LaScS3 (Pnma); DD-r²SCANH with spin-orbit coupling; DD-r²SCANH Eg(min. direct) − Eg(fundamental): 0.00 eV